r2SCAN predicts that S on O's site in rutile SnO2 [P42/mnm] (net spin 1 μB at charge +5 and 0 μB at charge +4) (remark: one charge is never the lowest (negative U); the same atoms are lower as another defect; it has rearranged away from the named sites; an unsure charge correction; one charge would lose its carrier to a band; this method missed its lab check) has a transition level (5+/4+) above Ev of -0.12 eV and a transition level (5+/4+) below Ec of 1.90 eV.

optB88-vdW//rev-vdW-DF2 gives the reaction SiH3N(CH3)2* → SiH2N(CH3)2* + H* on Si-terminated IrSi(011) (axes b < a < c) precovered with 3.8 N(CH3)2 per nm² (surface cell area 1.57 nm²) (remark: the same calculation in rev-vdW-DF2 missed its lab check on clean surfaces' barriers; the layer rearranges into a higher form than its reference, and a lower one may exist; it may split as it lands) an ETS − EIS, with the adsorbed reactant as initial state of 0.30 eV.

r2SCAN predicts that a complex of an interstitial H atom and a S-for-As substitution in gallium arsenide (defect charge of 0) (remark: such values missed their lab check, which had only other elements; one k-point can split like atoms by about 0.3 eV) has a Ga 2p initial-state CLS (binding-energy scale, perfect-crystal reference) of one atom at a distance of 0.9 Å from the defect centre of -0.78 eV, a gallium 2p initial-state chemical shift in binding energy, referenced to the perfect lattice and averaged over the 3 atoms in the lower-valued of 2 distinct sets lying 4.0 Å from the centre of the defect of -0.13 eV and an initial-state Ga 2p core-level binding energy shift relative to the pristine crystal, averaged over 3 atoms at 4.0 Å from the defect center (higher value of 2 inequivalent site types at that distance) of 0.36 eV.

r2SCAN predicts that a complex of an interstitial H atom and an Y-for-Hf substitution in baddeleyite-type hafnium oxide (spin state with total moment 1 μB for defect charge -1 and 0 μB for defect charge -2, metastable form of the defect at charge -2) (remark: one charge is never the lowest (negative U); the pair isn't bound at some charges; one charge would lose its carrier to a band; this method missed its lab check) has a double acceptor level (−/2−) above Ev of 4.88 eV and a double acceptor level (−/2−) below Ec of -0.30 eV.

HSE06 gives a complex of a Si-for-Zr substitution and a C-for-O substitution in monoclinic zirconia (charge -1, spin 1/2, on the O site with 4 Zr at a mean 2.21 Å, about C1 symmetry, nucleus: O with 3 Zr at 2.03 to 2.13 Å, 2.71 Å from the atom with the most spin) (remark: this charge is never the stable one) a ¹⁷O isotropic hyperfine coupling constant of -7.04 MHz, an anisotropic part b of the ¹⁷O hyperfine interaction (A∥ = a_iso + 2b) of -2.31 MHz, an electric quadrupole interaction constant eQV_zz/h of O-17 of -1.11 MHz, an asymmetry parameter η of 0.61, a Voronoi atomic spin population ρ of 0.015 electrons and a net s-electron spin within the atom's projector augmented-wave sphere of 0.001 electrons.

r2SCAN predicts that an O atom (bonded to 2 In and 1 Zn; 3.50 Å from the defect) at an O vacancy (charge +2; the missing O was bonded to 3 In and 1 Zn; nearest metals In at 2.0 Å, Zn at 2.3 Å, In at 2.4 Å, In at 2.7 Å and In at 3.5 Å) in amorphous oxide of In and Zn in the atomic ratio 1:3 (remark: such values missed their lab check; a learned potential made the glass; includes a lasting rearrangement of the glass) has an electric quadrupole coupling constant C_Q of the O-17 nucleus of 4.52 MHz and an electric field gradient asymmetry parameter of 0.18.

ωB97X-D3(BJ) gives the transition state of the gas-phase protolysis Ta(CH3)2(OH)Cl2 + H2O → Ta(CH3)(OH)2Cl2 + CH4 (singlet path) a d(H–C) of the forming bond of 1.42 Å and a Mayer bond order between the bond-forming H and C atoms of 0.39.

r2SCAN predicts that an O atom (bonded to 3 In and 1 Ga; 3.22 Å from the defect) at an O vacancy (charge +2; the missing O was bonded to 3 In and 1 Ga; nearest metals In at 2.1 Å, Ga at 2.2 Å, In at 2.3 Å, In at 2.6 Å and Ga at 3.4 Å) in amorphous In-Ga oxide (In:Ga = 1:1) (remark: not checked against measurements; a learned potential made the glass; without the cell's charged background, about 0.2 eV higher per unit of positive charge; with the core hole its sign may differ) has an initial-state O 1s core-level shift (CLS) from the mean O binding energy in the defect-free film of 0.04 eV and an initial-state O 1s core-level binding energy shift relative to the same atom in the defect-free structure of 0.25 eV.

HSE06-D3(BJ)//r2SCAN+rVV10 predicts that the etch step (*O)3Si(NH2) + H2O(g) → (*O)3Si(OH) + NH3(g) (H2O replacing NH2) on NH₂-terminated α-cristobalite SiO₂(101) at 4.9 NH₂ nm⁻² (1.63 nm² surface cell) (remark: r2SCAN+rVV10 missed its lab check on barriers; the surface is metastable, as it has a lower form) has an activation energy from the adsorbed state of 1.48 eV, a TS energy relative to isolated reactants of 0.95 eV and an Ea,rev (from adsorbed products) of 1.53 eV.

TASK gives N_O with added H near the a-Al₂O₃/a-InGaZn₄O₇ interface (within non-crystalline InGaZn₄O₇, 6.4 Å from interface no. 1) (remark: one site in one model; a metastable level in HSE06; the glass itself may hold the carrier; includes a wider rearrangement of the stack; the same calculation in HSE06 missed its lab check) a thermodynamic charge-state transition energy (+4/+3) measured from the valence band top of amorphous InGaZn₄O₇ of 0.39 eV.

HSE06 predicts that an interstitial Mn atom in 2H-molybdenum ditelluride [P6₃/mmc, No. 194] (remark: a lower state may be missing; less sure for a partly filled d or f shell; this method missed its lab check) has a donor level (+/0) above Ev of 0.44 eV, a donor level (+/0) below Ec of 0.77 eV, an acceptor level (0/−) above Ev of 1.04 eV and an acceptor level (0/−) below Ec of 0.16 eV.

HSE06 gives a complex of a Si self-interstitial and a Ge substitutional in silicon (spin state with total moment 1 μB for defect charge +1 and 0 μB for defect charge 0, metastable form of the defect at charge +1) (remark: it has rearranged away from the named sites; one charge is never the lowest (negative U); such barriers missed their lab check, and real ones can be far lower) a Marcus activation energy for electron capture by the defect in charge state +1 of 0.26 eV and a Marcus hole-capture barrier, q = 0 of 0.00 eV.

G0W0@ωB97X-D3(BJ)//ωB97X-D3(BJ) gives gaseous Ir(CO)(PMe3) (name: carbonyl(trimethylphosphine)iridium) (remark: not checked against measurements) a binding energy of occupied level 1, counted from the highest, with levels of like energy grouped of 6.9 eV, a binding energy of occupied level 2, counted from the highest, with levels of like energy grouped of 7.3 eV, a binding energy of occupied level 3, counted from the highest, with levels of like energy grouped of 7.7 eV, a binding energy of occupied level 4, counted from the highest, with levels of like energy grouped of 7.7 eV, a binding energy of occupied level 5, counted from the highest, with levels of like energy grouped of 8.0 eV and a binding energy of occupied level 6, counted from the highest, with levels of like energy grouped of 8.5 eV.

r2SCAN gives the (111) surface plane of tantalum nitride [Fm3̄m, No. 225] (17.8 Å slab, cut between atomic planes 1.27 Å apart, with Ta outermost on one side and N on the other, reconstructed in a cell of 3.11 × 5.38 Å, on the side cut with Ta outermost, for the outermost N atom) (remark: in r2SCAN the structure is unstable, or nearly so, even before it's strained; may depend on the slab's thickness; the slab may have begun to change phase, so it may depend on the thickness; the clean faces are a reconstruction, which may need heat to form; the slab has begun to turn into another phase) a net Bader charge of -1.50 e and a closest N-Ta contact of 1.954 Å.

LAK on r2SCAN geometries gives an O atom (bonded to 1 In and 3 Zn; 2.98 Å from the defect) at an O vacancy with one H 3.9 Å away (charge -1; as H on metal; the missing O was bonded to 1 In and 3 Zn; the metals nearest to the vacant site are In at 1.7 Å, Zn at 1.8 Å, In at 2.4 Å, In at 2.5 Å and Zn at 3.2 Å) in amorphous In-Zn oxide (In:Zn = 1:2) (remark: such values missed their lab check; a learned potential made the glass; it may ionize in a larger cell; metals trap two of the electrons, and in HSE06 such forms are almost never as stable as charge +1; includes a lasting rearrangement of the glass) an electric quadrupole coupling constant C_Q of the O-17 nucleus of -1.29 MHz.

DD-r2SCAN gives Si on Ga's site next to a vacancy of In in InGaZnO4 [P2/m] (with its cations ordered, on the In site with 6 O neighbours at a mean 2.19 Å, net spin 2 μB at charge 0 and 1 μB at charge -1) (remark: one charge is never the lowest (negative U); the same atoms are lower as another defect) an acceptor level (0/−) above Ev of 1.69 eV and an acceptor level (0/−) below Ec of 2.39 eV.

RPBE ΔSCF on r2SCAN+rVV10 geometries predicts that an N atom (in C6H18N3Ti; bonded to 2 C and Ti) of the adsorbed product of the step Ti(NMe2)4 → Ti(NMe2)3* + NMe2* on clean Pt(111) (adsorbate coverage of 0.94 per nm²) (remark: not checked against measurements; the program warned about the relaxation's electronic state; the product may have lower forms) has a N 1s binding energy shift with respect to N bound to 2 C and one Ti in gas-phase TDMAT (work function of the adsorbate-free surface added) of 0.52 eV.

PBEsol at r2SCAN's lattice predicts that a complex of a B-for-Mg substitution and a B-for-Mg substitution in magnesium oxide (charge state -1, C_2v symmetry) has a 2nd-shortest B-O bond distance at the defect site of 1.449 Å and a d_min(B–O) at the defect of 1.448 Å.

DD-PBE0 on HSE06 geometries gives Ca on Al's site next to Mg on Al's site in wurtzite AlN [P63mc] (charge -1, spin 1/2, about Cs symmetry, nucleus: Al with 4 N at 1.89 Å, 4.15 Å from the atom with the most spin, mean of 2 alike) (remark: the isotropic part lacks core polarization) a ²⁷Al isotropic hyperfine coupling constant of 0.52 MHz and a b(²⁷Al) = (A∥ − A_iso)/2 of 0.25 MHz.

harmonic transition-state theory on r2SCAN+rVV10//rev-vdW-DF2 predicts that the reaction Ni(iPr-dad)2* → Ni(CH3CH(CH3)NCHCHNC(CH3)CH3)(iPr-dad)* + H* on Ni(111) (iPr-dad: 1,4-diisopropyl-1,4-diazabutadiene) (remark: the same calculation in rev-vdW-DF2 missed its lab check on barriers; its magnetic state may differ from rev-vdW-DF2's; close to its periodic image, so may depend on the cell's size; the barrier may be far too high, as the path may not begin at the reactant's lowest pose) has a log10 of the reverse reaction rate per site in s⁻¹ at unit coverages and 300 °C of -1.0.

r2SCAN predicts that an O vacancy holding one H (charge +1) in amorphous oxide of In and Zn in the atomic ratio 1:1 (remark: not checked against measurements; a learned potential made the glass; with the core hole its sign may differ; some sites aren't minima in HSE06; some sites include a lasting rearrangement of the glass) has a scatter (1σ) of the initial-state O 1s binding-energy shift among 21 sites, each averaged over the O within 4 Å of the defect, relative to the same atoms without it of 0.07 eV.

r2SCAN + spin-orbit coupling + Boltzmann transport with a constant mean free path predicts that YMg2Cu9 [P63/mmc] (r2SCAN structure) (remark: the same calculation in r2SCAN missed its lab check; so anisotropic that a polycrystal's value can lie far from the mean) has an apparent carrier concentration from the magnitude of the mean Hall coefficient at 295 K of 7.84 ×10²² cm⁻³ and a carrier Hall mobility normalised to a mean free path of 1 nm at 295 K of 0.602 cm2/V·s.

HISS gives a complex of a Ge-for-Si substitution and a C-for-Si substitution in β-silicon nitride (total magnetic moment 1 μB for q = -1 and 0 μB for q = -2) (remark: from an extrapolated curve; such barriers missed their lab check, and real ones can be far lower) a classical barrier for hole capture at charge state -2 (configuration-coordinate diagram) of 1.85 eV.

HSE06-D3(BJ)//r2SCAN+rVV10 gives the reaction O-H* + WF6 → O-WF5* + HF (first ligand exchange) on hydroxylated α-Al2O3(0001), with 5.1 terminal OH and 5.1 bridging OH per nm² (1.37 nm² cell) a lowest unoccupied orbital energy of the slab on the vacuum scale after the step, once any gaseous product has left of -4.84 eV.

r2SCAN gives Li on Al's site in luzonite Ga3AlAs4 [P-43m] (an ordered alloy) a Bader charge of the Li atom in charge state -2 of 0.84 e.

r2SCAN predicts that Al on Zn's site next to N on Se's site in zinc-blende ZnSe [F-43m] (charge 0, atom: Zn with 1 N at 2.02 Å and 3 Se at 2.53 to 2.55 Å, 2.0 Å from the defect) has a ground-state Bader charge of Zn of 0.92 e and a Zn Bader charge variation ΔQ with respect to the perfect lattice of 0.11 e.

PBE0-D3(BJ)/SMD//B3LYP-D4 predicts that breaking of the Zr–O bond in the ZrO₂ model compound Zr(OH)₃-OZr(OH)₃ by ethanoic acid under aqueous conditions (3 additional explicit waters, etchant concentration 1 mol/L, via initial coordination of the entering group to the metal) (remark: this method missed its lab check; in ωB97M-V/SMD it lies below a neighboring minimum, so is no barrier from that side; includes the metal's uptake of water; the metal may hold too few waters; forms with a further bridge, which can be much lower, were left out) has a ΔG(separated reactants → TS2) at 25 °C (H transfer) of -65.3 kJ mol⁻¹.

rev-vdW-DF2 predicts that WOF₄* → WOF₃* + F* on tetragonal WSi₂(112), Si-terminated, 4.8 CH₃ nm⁻² precoverage (surface cell area 1.24 nm²) (remark: the layer rearranges into a higher form than its reference, and a lower one may exist) has a r(W···F) of the scissile bond in the transition structure of 2.09 Å, a magnitude of the TS imaginary frequency with the slab atoms held fixed of 66 cm^-1, a net adsorbate charge at the transition state from Bader analysis of -0.70 e and a ZPE(TS) − ZPE(reactant state) of -0.02 eV.

r2SCAN molecular dynamics gives the recoil ejection of F from the surface of initially bare diamond(100), with symmetric dimers (2×1), then modified (added F: 2.0 per nm²) (outward normal impulse on an outermost fluorine atom bound to 1 surface carbon atom, recoil energy 5.804 eV, one trajectory in a 1.01 nm² simulation cell at 0 K) a restoring force on the fluorine atom at t = 7.44 fs of 4.30 eV/Å, a restoring force on the fluorine atom at t = 17.06 fs of 2.89 eV/Å, a restoring force on the fluorine atom at t = 30.3 fs of 0.98 eV/Å and a restoring force on the fluorine atom at t = 45.85 fs of 0.35 eV/Å.

r2SCAN+rVV10 gives Br/InP(110) with 4.1 Br atoms nm⁻² adsorbed on the originally clean surface (1.47 nm² surface cell) (remark: a rebuilt layer, which a real surface needn't reach) a mean Bader charge per added bromine atom bonded to 1 In of -0.55 e and an average Br–In bond length of added Br bonded to 1 In of 2.555 Å.

r2SCAN+rVV10 predicts that a free-standing (001) film of 6 cation layers cut from antipolar orthorhombic (Pbca) HfO2 (indexed on a 10.0 × 5.2 × 5.0 Å cell, bare, doped with 1 Al for Hf and 1 interstitial H per 52 Å² cell, dopants in the second cation layer) (remark: not checked against measurements; includes a lasting rearrangement of the host; includes a move of the H to the surface) has an average effective coordination number of Al of 5.8, an average Al bond length of 1.896 Å, an average Bader charge of Al of 2.52 e, a shortest aluminum–hydrogen distance of 2.52 Å and a mean per-bond change in bond vector at large distances from the dopants of 0.01 Å.

HSE06 on r2SCAN geometries gives a Zn atom (neighbours O at 1.92, 1.97, 2.00 and 2.20 Å; nearest metal Ga at 2.89 Å; 2.12 Å from the defect) at an O vacancy (charge +2; the missing O was bonded to 2 Ga and 1 Zn; nearest metals Ga at 1.9 Å, Zn at 2.1 Å, Ga at 2.6 Å, Ga at 3.2 Å and Zn at 3.3 Å) in amorphous In-Ga-Zn-O (In:Ga:Zn = 1:3:2) (remark: such values missed their lab check; a learned potential made the glass) a ⁶⁷Zn NMR quadrupolar coupling parameter C_Q of 56.5 MHz and an electric field gradient asymmetry parameter of 0.29.